First-principles data

- rhombohedral magnesium hafnate (MgHfO3) [No. 161]: PET-OMAD-S (machine-learned potential) G_VRH 91.07 GPa, VRH Young's modulus 230.4 GPa, elastic tensor component C11 297.0 GPa, elastic tensor component C12 123.9 GPa, elastic tensor component C13 97.99 GPa, elastic tensor component C33 246.6 GPa